Calculated properties

crystal & space group & case & theory & result \\
\hline
C4H9PO4Se & Pc & at 4 GPa & rVV10 & calculated band gap 3.49 eV \\
Zr2InN & P63/mmc & +1% uniaxial strain along [0001] & HISS & N(E) within ~0.2 eV of EF 0.343 states/eV per atom; strain energy Es 1.220 meV atom⁻¹; longitudinal stress in uniaxial tension (+) or compression (−) 1.836 GPa \\
CoAg3C6N6 & P-31m & - & r2SCAN & calculated band gap 3.35 eV \\
AuSnSr2 & Amm2, #38 & - & HSE06 & N(E) within ~0.2 eV of EF 0.568 states/eV per atom; avg. Fermi velocity vF 4.066 10⁵ m/s; G_VRH 16.73 GPa; Young's modulus E in the Hill approximation 43.14 GPa; Poisson's ratio (Voigt–Reuss–Hill average) 0.289; longitudinal wave velocity of the polycrystalline aggregate 3.041 km s⁻¹ \\
ordered TiMnCoGa0.5Al0.5 & P-4m2, #115 & - & BLYP & N(E) within ~0.2 eV of EF 1.069 states/eV per atom; spin polarization near the Fermi level -88.37 %; maximum local spin moment 0.919 μB \\
F6SrW & Fm-3m, #225 & started as I4/m & r2SCAN & E − E(P312) -14.35 meV atom⁻¹ \\
C6H8N2O2Te & P2_1/c, #14 & - & rVV10 & B0 17 GPa \\
Cs2ZrI6 (cesium zirconium iodide) & Fm-3m, #225 & - & PET-OMat-S (machine-learned potential) & heat of formation -1.41 eV per atom \\